[vdW-DF2] SiH2(NHtBu)2 adsorbed on TiN(111), with a full layer of O in the places of the next N, coverage 0.68 per nm², intact (remark: an idealized termination; at best metastable, as a reacted form is lower in r2SCAN+rVV10; a bond of the surface opens): shortest bond length between an N atom of the adsorbate and an Ti atom of the surface = 2.18 Å